Calculated properties

- (311)-oriented intermetallic Co2AlSn surface (space group Fm-3m, #225): r²SCAN work function Φ 4.32 eV
- Zr6CN2 (space group C2/m), (10-1) surface: r²SCAN work function Φ 3.48 eV
- lanthanum scandium germanide LaScGe (space group I4/mmm, #139), (001) surface: r²SCAN work function Φ 2.27 eV
- Sc3AsS2 (space group Immm), (103) surface: r²SCAN work function Φ 3.11 eV
- Ti6Ni16Ge7 (space group Fm-3m), (100) surface, no spin: r²SCAN work function Φ 4.85 eV
- yttrium copper antimonide Y2CuSb4 (space group P-4m2, #115), (112) surface: r²SCAN+rVV10 work function Φ 4.39 eV
- yttrium germanide YGe2 (space group Cmmm, #65), (010) surface: GGA-PBEsol work function Φ 4.59 eV
- (210)-oriented full-Heusler Co2MnSn surface: r²SCAN work function Φ 4.22 eV